Simulation summary

crystal  symmetry  theory  plasma frequency [eV]  rms Fermi velocity [×10⁵ m/s]  resistivity times mean free path [×10⁻¹⁶ Ω m²]  lowest plasma frequency [eV]  highest plasma frequency [eV]  resistivity times mean free path along best axis [×10⁻¹⁶ Ω m²]
intermetallic Ti4TaMo  C2/m  DFT (r2SCAN)  3.14  2.31  13.0  2.96  3.33  11.2
intermetallic MgHf  P4/nmm  DFT (r2SCAN)  3.95  6.15  21.2  2.92  4.37  17.0